First-principles data

According to r²SCAN+D3(BJ), TiO2(B) has a theoretical VBM–CBM gap of 3.20 eV. Experimentally, TiO2 (C2/m) has a band gap of 3.0 eV (TiO2 (B), n-type).
At the hybrid DFT (HSE06) level, NbIr3 (Pm-3m, No. 221) (ε_biax = +1.5% in the (001) plane) shows a theoretical VBM–CBM gap of 0.00 eV.
At the hybrid DFT (HSE06) level, Pt2Cu3 (R-3m) (+1.2% biaxial strain in the (0001) plane) shows a theoretical VBM–CBM gap of 0.00 eV.
At the HISS level, CuGaW2O6 (R3) shows a theoretical VBM–CBM gap of 0.00 eV.
At the PBEsol+SOC level, RbGeSbBr6 (P312, No. 149) (under uniaxial strain of +2% in the [0001] direction, other dimensions fixed) shows a theoretical VBM–CBM gap of 2.42 eV.
At the DFT (r2SCAN) level, NiPtPd8Bi2 (C2/m, No. 12) (at p = 4.5 GPa) shows a theoretical VBM–CBM gap of 0.00 eV.
At the AM05 level, Rh4Co (I4/m) shows a theoretical VBM–CBM gap of 0.00 eV.
According to HSE12, Y2AsN (P4/mmm, No. 123) has a theoretical VBM–CBM gap of 0.00 eV.
According to HLE17, Ba3Sr3Te2Se4 (C2, No. 5) has a theoretical VBM–CBM gap of 2.78 eV.
At the hybrid DFT (HSE06) level, Sr3Ca3CoCu2Al3 (Cm) (at 2 GPa) shows a theoretical VBM–CBM gap of 0.00 eV.
At the DFT (LDA) level, ZrLiAg (P4/nmm, No. 129) shows a theoretical VBM–CBM gap of 0.00 eV.
According to HISS, AgZnInSe3 (P1, No. 1) has a theoretical VBM–CBM gap of 1.40 eV.